DFT results

crystal & system & theory & remark & result \\
\hline
aqueous cleavage of the Si-Si bond of SiH2(OH)-SiH2CH3 (a cluster model of carbon-doped silicon) by F⁻ & extra explicit waters: 3, etchant: 1 M, mechanism: associative, path: alternative to the lowest found & DLPNO-CCSD(T)/CBS//B3LYP-D4 plus ωB97M-V/SMD solvation & this method missed its lab check; rough, as a constrained structure stands in for a saddle & Gibbs free energy of activation ΔG‡ at 25 °C for the greatest climb from the reactants or any previously reached minimum 92.1 kJ/mol \\
cleavage by aqueous HF2⁻ of the Si–N bond in the hydrogen-rich nitride or polysilazane cluster model SiH3-NHSiH3 & extra explicit waters: 3, etchant: 1 M, mechanism: associative, path: alternative to the lowest found & PBE0-D3(BJ)/SMD//B3LYP-D4 & this method missed its lab check; rough, as a constrained structure stands in for a saddle; ωB97M-V's Si-N barriers are far below those from measured etch rates & Gibbs free energy of activation ΔG‡ at 25 °C for the greatest climb from the reactants or any previously reached minimum 53.4 kJ/mol \\
Si–C bond cleavage by aqueous OH⁻ in the low-k organosilicate cluster model Si(OSiH3)3-CH3 & associative attack at 1 molar etchant, with 3 more water molecules included explicitly & ωB97M-V/C-PCM//B3LYP-D4 & this method missed its lab check; B3LYP-D4 and ωB97M-V disagree, so the saddle may be misplaced & Gibbs free energy of activation ΔG‡ at 25 °C for the greatest climb from the reactants or any previously reached minimum 132.0 kJ/mol; decadic logarithm of the Eyring–Polanyi rate per bond in s⁻¹ at 25 °C with etchant at 1 mol dm⁻³ -10.3 \\
aqueous-phase ring-opening Si–O cleavage by HF at the Si(OH)2-O linkage of Si(OH)2O(SiH2O)2 (a cluster model of strained SiO2) & associative attack at 1 molar etchant, with 3 more water molecules included explicitly & r2SCAN-D4/SMD//B3LYP-D4 & this method missed its lab check & Gibbs free energy of activation ΔG‡ at 25 °C for the greatest climb from the reactants or any previously reached minimum 45.5 kJ/mol; decadic logarithm of the Eyring–Polanyi rate per bond in s⁻¹ at 25 °C with etchant at 1 mol dm⁻³ 4.8 \\
the aqueous cleavage of the Sn-O bond of Sn(CH3)(OH)2-OSn(OH)2CH3 (a cluster model of a tin-oxo resist) by NH3 & 3 further explicit waters, etchant at 1 mol/L, a path on which the metal first binds the new group & LC-ωPBE-D3(BJ)/SMD//B3LYP-D4 & this method missed its lab check; the metal has fewer neighbors than in many solids, so may react far more easily than its film; the metal may hold too few waters; ωB97M-V's barriers on metals are below measured ones; forms with a further bridge, which can be much lower, were left out & Gibbs free energy of activation ΔG‡ at 25 °C for the greatest climb from the reactants or any previously reached minimum 26.5 kJ/mol; decadic logarithm of the Eyring–Polanyi rate per bond in s⁻¹ at 25 °C with etchant at 1 mol dm⁻³ 8.2 \\
aqueous cleavage of the Si-Cl bond of Si(OSiH3)2(OH)-Cl (a cluster model of SiO2 with leftover Cl) by water & associative mechanism, in pure water, 3 extra water molecules treated explicitly & LC-ωPBE-D3(BJ)/SMD//B3LYP-D4 & this method missed its lab check & Gibbs free energy of activation ΔG‡ at 25 °C for the greatest climb from the reactants or any previously reached minimum 47.6 kJ/mol; log10 of the per-bond transition state theory rate in s⁻¹ at 25 °C in pure H2O 4.4 \\
water attack facilitated by NH3(aq) on the SiN_x model cluster Si(NHSiH3)3-NH2 with rupture of the Si–N bond & associative attack at 1 molar etchant, with 3 more water molecules included explicitly & ωB97M-V/SMD//B3LYP-D4 & this method missed its lab check; ωB97M-V's Si-N barriers are far below those from measured etch rates & Gibbs free energy of activation ΔG‡ at 25 °C for the greatest climb from the reactants or any previously reached minimum 68.4 kJ/mol; decadic logarithm of the Eyring–Polanyi rate per bond in s⁻¹ at 25 °C with etchant at 1 mol dm⁻³ 0.8; log10 of the dilute-limit bimolecular TST rate constant per bond in M⁻¹ s⁻¹ at 25 °C 0.8 \\
aqueous cleavage of the Si-O bond of Si(OH)3-OSiH3 (a cluster model of SiO2) by water (helped by acetic acid) & extra explicit waters: 3, etchant: 1 M, mechanism: associative, path: alternative to the lowest found & PBE0-D3(BJ)/SMD//B3LYP-D4 & this method missed its lab check & Gibbs free energy of activation ΔG‡ at 25 °C for the greatest climb from the reactants or any previously reached minimum 76.8 kJ/mol \\